Simulation summary

Crystal & Space group & Functional & Formation energy [eV per atom] \\
\hline
ordered HgSi$_{0.25}$Ge$_{0.75}$ & R3m & LDA & 0.3 \\